First-principles data

We ran G0W0@ωB97X-D3(BJ)//ωB97X-D3(BJ) on gaseous MoMeF5 (name: pentafluoro(methyl)molybdenum) (remark: not checked against measurements) and found that its binding energy of occupied level 7, counted from the highest, with levels of like energy grouped is 15.9 eV, its binding energy of occupied level 8, counted from the highest, with levels of like energy grouped is 16.1 eV, its binding energy of occupied level 9, counted from the highest, with levels of like energy grouped is 16.5 eV, its binding energy of occupied level 10, counted from the highest, with levels of like energy grouped is 17.7 eV, its binding energy of occupied level 11, counted from the highest, with levels of like energy grouped is 18.2 eV and its binding energy of occupied level 12, counted from the highest, with levels of like energy grouped is 18.3 eV. We ran G0W0@ωB97X-D3(BJ)//ωB97X-D3(BJ) on gaseous RuI2(CO) (name: carbonyldiiodoruthenium) (remark: not checked against measurements) and found that its binding energy of occupied level 7, counted from the highest, with levels of like energy grouped is 10.5 eV, its binding energy of occupied level 8, counted from the highest, with levels of like energy grouped is 10.8 eV, its binding energy of occupied level 9, counted from the highest, with levels of like energy grouped is 11.4 eV, its binding energy of occupied level 10, counted from the highest, with levels of like energy grouped is 11.6 eV, its binding energy of occupied level 11, counted from the highest, with levels of like energy grouped is 12.1 eV and its binding energy of occupied level 12, counted from the highest, with levels of like energy grouped is 12.2 eV. We ran G0W0@ωB97X-D3(BJ)//ωB97X-D3(BJ) on gaseous SiClI (name: chloroiodosilylene) and found that its binding energy of occupied level 7, counted from the highest, with levels of like energy grouped is 16.5 eV. When gaseous RhMe(CO) (name: carbonyl(methyl)rhodium) is calculated with G0W0@ωB97X-D3(BJ)//ωB97X-D3(BJ) (remark: not checked against measurements), the binding energy of occupied level 7, counted from the highest, with levels of like energy grouped is 14.1 eV, the binding energy of occupied level 8, counted from the highest, with levels of like energy grouped is 15.4 eV, the binding energy of occupied level 9, counted from the highest, with levels of like energy grouped is 18.5 eV, the binding energy of occupied level 10, counted from the highest, with levels of like energy grouped is 21.9 eV and the binding energy of occupied level 11, counted from the highest, with levels of like energy grouped is 34.2 eV. We ran G0W0@ωB97X-D3(BJ)//ωB97X-D3(BJ) on gaseous HfCl3(NEtMe) (name: trichloro(ethylmethylamido)hafnium) (remark: not checked against measurements) and found that its binding energy of occupied level 7, counted from the highest, with levels of like energy grouped is 12.9 eV, its binding energy of occupied level 8, counted from the highest, with levels of like energy grouped is 13.2 eV, its binding energy of occupied level 9, counted from the highest, with levels of like energy grouped is 13.6 eV, its binding energy of occupied level 10, counted from the highest, with levels of like energy grouped is 13.7 eV, its binding energy of occupied level 11, counted from the highest, with levels of like energy grouped is 14.5 eV and its binding energy of occupied level 12, counted from the highest, with levels of like energy grouped is 14.8 eV. We ran G0W0@ωB97X-D3(BJ)//ωB97X-D3(BJ) on gaseous CCl2Br2 (name: dibromodichloromethane) and found that its binding energy of occupied level 7, counted from the highest, with levels of like energy grouped is 15.9 eV and its binding energy of occupied level 8, counted from the highest, with levels of like energy grouped is 16.2 eV. When gaseous Ti(OMe)3 (name: trimethoxotitanium) is calculated with G0W0@ωB97X-D3(BJ)//ωB97X-D3(BJ) (remark: not checked against measurements), the binding energy of occupied level 7, counted from the highest, with levels of like energy grouped is 15.5 eV, the binding energy of occupied level 8, counted from the highest, with levels of like energy grouped is 21.8 eV and the binding energy of occupied level 9, counted from the highest, with levels of like energy grouped is 30.0 eV. We ran G0W0@ωB97X-D3(BJ)//ωB97X-D3(BJ) on gaseous Ir(CO)2(NO) (name: dicarbonyl(nitrosyl)iridium) (remark: not checked against measurements) and found that its binding energy of occupied level 7, counted from the highest, with levels of like energy grouped is 16.6 eV, its binding energy of occupied level 8, counted from the highest, with levels of like energy grouped is 17.0 eV, its binding energy of occupied level 9, counted from the highest, with levels of like energy grouped is 18.1 eV, its binding energy of occupied level 10, counted from the highest, with levels of like energy grouped is 19.5 eV, its binding energy of occupied level 11, counted from the highest, with levels of like energy grouped is 22.9 eV and its binding energy of occupied level 12, counted from the highest, with levels of like energy grouped is 35.3 eV. We ran G0W0@ωB97X-D3(BJ)//ωB97X-D3(BJ) on gaseous Zn(NEt2) (name: (diethylamido)zinc) (remark: not checked against measurements) and found that its binding energy of occupied level 7, counted from the highest, with levels of like energy grouped is 13.0 eV, its binding energy of occupied level 8, counted from the highest, with levels of like energy grouped is 13.7 eV, its binding energy of occupied level 9, counted from the highest, with levels of like energy grouped is 14.4 eV, its binding energy of occupied level 10, counted from the highest, with levels of like energy grouped is 14.5 eV, its binding energy of occupied level 11, counted from the highest, with levels of like energy grouped is 15.2 eV and its binding energy of occupied level 12, counted from the highest, with levels of like energy grouped is 15.5 eV. When gaseous Hf(NCO)3 (name: tris(isocyanato)hafnium) is calculated with G0W0@ωB97X-D3(BJ)//ωB97X-D3(BJ) (remark: not checked against measurements), the binding energy of occupied level 7, counted from the highest, with levels of like energy grouped is 17.1 eV, the binding energy of occupied level 8, counted from the highest, with levels of like energy grouped is 17.9 eV, the binding energy of occupied level 9, counted from the highest, with levels of like energy grouped is 18.2 eV, the binding energy of occupied level 10, counted from the highest, with levels of like energy grouped is 28.7 eV and the binding energy of occupied level 11, counted from the highest, with levels of like energy grouped is 34.3 eV. When gaseous AlCl2(OH2) (name: aquadichloroaluminium) is calculated with G0W0@ωB97X-D3(BJ)//ωB97X-D3(BJ) (remark: not checked against measurements), the binding energy of occupied level 7, counted from the highest, with levels of like energy grouped is 13.0 eV, the binding energy of occupied level 8, counted from the highest, with levels of like energy grouped is 13.8 eV, the binding energy of occupied level 9, counted from the highest, with levels of like energy grouped is 14.1 eV, the binding energy of occupied level 10, counted from the highest, with levels of like energy grouped is 16.1 eV, the binding energy of occupied level 11, counted from the highest, with levels of like energy grouped is 18.3 eV and the binding energy of occupied level 12, counted from the highest, with levels of like energy grouped is 21.5 eV. We ran G0W0@ωB97X-D3(BJ)//ωB97X-D3(BJ) on gaseous Rh(OH)2 (name: dihydroxorhodium) (remark: not checked against measurements) and found that its binding energy of occupied level 7, counted from the highest, with levels of like energy grouped is 11.8 eV, its binding energy of occupied level 8, counted from the highest, with levels of like energy grouped is 12.0 eV, its binding energy of occupied level 9, counted from the highest, with levels of like energy grouped is 12.5 eV, its binding energy of occupied level 10, counted from the highest, with levels of like energy grouped is 13.0 eV, its binding energy of occupied level 11, counted from the highest, with levels of like energy grouped is 13.5 eV and its binding energy of occupied level 12, counted from the highest, with levels of like energy grouped is 14.0 eV. When gaseous Rh(MeCp)(cod) (name: (1,5-cyclooctadiene)(methylcyclopentadienyl)rhodium) is calculated with G0W0@ωB97X-D3(BJ)//ωB97X-D3(BJ) (remark: not checked against measurements), the binding energy of occupied level 7, counted from the highest, with levels of like energy grouped is 9.9 eV, the binding energy of occupied level 8, counted from the highest, with levels of like energy grouped is 11.1 eV, the binding energy of occupied level 9, counted from the highest, with levels of like energy grouped is 12.0 eV, the binding energy of occupied level 10, counted from the highest, with levels of like energy grouped is 12.2 eV, the binding energy of occupied level 11, counted from the highest, with levels of like energy grouped is 12.4 eV and the binding energy of occupied level 12, counted from the highest, with levels of like energy grouped is 12.7 eV. We ran G0W0@ωB97X-D3(BJ)//ωB97X-D3(BJ) on gaseous Ir(SiH3)(CO)2 (name: dicarbonyl(silyl)iridium) (remark: not checked against measurements) and found that its binding energy of occupied level 7, counted from the highest, with levels of like energy grouped is 12.4 eV, its binding energy of occupied level 8, counted from the highest, with levels of like energy grouped is 15.1 eV, its binding energy of occupied level 9, counted from the highest, with levels of like energy grouped is 16.1 eV, its binding energy of occupied level 10, counted from the highest, with levels of like energy grouped is 17.1 eV, its binding energy of occupied level 11, counted from the highest, with levels of like energy grouped is 17.8 eV and its binding energy of occupied level 12, counted from the highest, with levels of like energy grouped is 19.1 eV. When gaseous MoCl3(OMe) (name: trichloro(methoxo)molybdenum) is calculated with G0W0@ωB97X-D3(BJ)//ωB97X-D3(BJ) (remark: not checked against measurements), the binding energy of occupied level 7, counted from the highest, with levels of like energy grouped is 12.3 eV, the binding energy of occupied level 8, counted from the highest, with levels of like energy grouped is 12.4 eV, the binding energy of occupied level 9, counted from the highest, with levels of like energy grouped is 12.8 eV, the binding energy of occupied level 10, counted from the highest, with levels of like energy grouped is 12.8 eV, the binding energy of occupied level 11, counted from the highest, with levels of like energy grouped is 13.2 eV and the binding energy of occupied level 12, counted from the highest, with levels of like energy grouped is 13.4 eV. We ran G0W0@ωB97X-D3(BJ)//ωB97X-D3(BJ) on gaseous Co(EtCp) (name: (ethylcyclopentadienyl)cobalt) (remark: not checked against measurements) and found that its binding energy of occupied level 7, counted from the highest, with levels of like energy grouped is 8.7 eV, its binding energy of occupied level 8, counted from the highest, with levels of like energy grouped is 9.9 eV, its binding energy of occupied level 9, counted from the highest, with levels of like energy grouped is 11.8 eV, its binding energy of occupied level 10, counted from the highest, with levels of like energy grouped is 12.0 eV, its binding energy of occupied level 11, counted from the highest, with levels of like energy grouped is 12.4 eV and its binding energy of occupied level 12, counted from the highest, with levels of like energy grouped is 12.8 eV. We ran G0W0@ωB97X-D3(BJ)//ωB97X-D3(BJ) on gaseous NbF4(OiPr) (name: tetrafluoro(isopropoxo)niobium) (remark: not checked against measurements) and found that its binding energy of occupied level 7, counted from the highest, with levels of like energy grouped is 14.7 eV, its binding energy of occupied level 8, counted from the highest, with levels of like energy grouped is 14.8 eV, its binding energy of occupied level 9, counted from the highest, with levels of like energy grouped is 15.0 eV, its binding energy of occupied level 10, counted from the highest, with levels of like energy grouped is 15.4 eV, its binding energy of occupied level 11, counted from the highest, with levels of like energy grouped is 15.7 eV and its binding energy of occupied level 12, counted from the highest, with levels of like energy grouped is 15.9 eV. We ran G0W0@ωB97X-D3(BJ)//ωB97X-D3(BJ) on gaseous CBrI (name: bromoiodomethylene) and found that its binding energy of occupied level 7, counted from the highest, with levels of like energy grouped is 18.4 eV. When gaseous WH2F2 (name: difluorodihydridotungsten) is calculated with G0W0@ωB97X-D3(BJ)//ωB97X-D3(BJ) (remark: not checked against measurements; a ground state's spin is unsure), the binding energy of occupied level 7, counted from the highest, with levels of like energy grouped is 15.4 eV, the binding energy of occupied level 8, counted from the highest, with levels of like energy grouped is 15.7 eV, the binding energy of occupied level 9, counted from the highest, with levels of like energy grouped is 16.1 eV, the binding energy of occupied level 10, counted from the highest, with levels of like energy grouped is 16.5 eV, the binding energy of occupied level 11, counted from the highest, with levels of like energy grouped is 16.9 eV and the binding energy of occupied level 12, counted from the highest, with levels of like energy grouped is 36.5 eV. We ran G0W0@ωB97X-D3(BJ)//ωB97X-D3(BJ) on gaseous SiFClBrI (name: bromochlorofluoroiodosilane) and found that its binding energy of occupied level 7, counted from the highest, with levels of like energy grouped is 16.3 eV, its binding energy of occupied level 8, counted from the highest, with levels of like energy grouped is 16.8 eV and its binding energy of occupied level 9, counted from the highest, with levels of like energy grouped is 19.1 eV. We ran G0W0@ωB97X-D3(BJ)//ωB97X-D3(BJ) on gaseous TaCl5(py) (name: pentachloro(pyridine)tantalum) (remark: not checked against measurements) and found that its binding energy of occupied level 7, counted from the highest, with levels of like energy grouped is 12.5 eV, its binding energy of occupied level 8, counted from the highest, with levels of like energy grouped is 12.5 eV, its binding energy of occupied level 9, counted from the highest, with levels of like energy grouped is 12.9 eV, its binding energy of occupied level 10, counted from the highest, with levels of like energy grouped is 13.2 eV, its binding energy of occupied level 11, counted from the highest, with levels of like energy grouped is 13.7 eV and its binding energy of occupied level 12, counted from the highest, with levels of like energy grouped is 14.1 eV. We ran G0W0@ωB97X-D3(BJ)//ωB97X-D3(BJ) on gaseous Rh(OMe)2 (name: dimethoxorhodium) (remark: not checked against measurements) and found that its binding energy of occupied level 7, counted from the highest, with levels of like energy grouped is 10.6 eV, its binding energy of occupied level 8, counted from the highest, with levels of like energy grouped is 10.8 eV, its binding energy of occupied level 9, counted from the highest, with levels of like energy grouped is 12.1 eV, its binding energy of occupied level 10, counted from the highest, with levels of like energy grouped is 13.2 eV, its binding energy of occupied level 11, counted from the highest, with levels of like energy grouped is 14.8 eV and its binding energy of occupied level 12, counted from the highest, with levels of like energy grouped is 15.3 eV. When gaseous WMe6 (name: hexamethyltungsten) is calculated with G0W0@ωB97X-D3(BJ)//ωB97X-D3(BJ) (remark: not checked against measurements), the binding energy of occupied level 7, counted from the highest, with levels of like energy grouped is 13.9 eV, the binding energy of occupied level 8, counted from the highest, with levels of like energy grouped is 14.6 eV, the binding energy of occupied level 9, counted from the highest, with levels of like energy grouped is 15.2 eV, the binding energy of occupied level 10, counted from the highest, with levels of like energy grouped is 21.0 eV, the binding energy of occupied level 11, counted from the highest, with levels of like energy grouped is 21.7 eV and the binding energy of occupied level 12, counted from the highest, with levels of like energy grouped is 22.5 eV. We ran G0W0@ωB97X-D3(BJ)//ωB97X-D3(BJ) on gaseous CFCl2 (name: dichlorofluoromethyl radical) (remark: not checked against measurements) and found that its binding energy of occupied level 7, counted from the highest, with levels of like energy grouped is 14.4 eV, its binding energy of occupied level 8, counted from the highest, with levels of like energy grouped is 14.8 eV, its binding energy of occupied level 9, counted from the highest, with levels of like energy grouped is 15.0 eV, its binding energy of occupied level 10, counted from the highest, with levels of like energy grouped is 17.2 eV, its binding energy of occupied level 11, counted from the highest, with levels of like energy grouped is 18.1 eV and its binding energy of occupied level 12, counted from the highest, with levels of like energy grouped is 18.1 eV.